Compound & Case & Theory & Remark & E_ads (negative for stable adsorption) [eV] \\
\hline
GeH4 on mono-H-terminated Ge(100)-(2×1), both dimer atoms carrying one H each & associative (non-dissociative) adsorption at 0.78 nm⁻² & rev-vdW-DF2//r2SCAN+rVV10 & not checked against measurements & -0.19 \\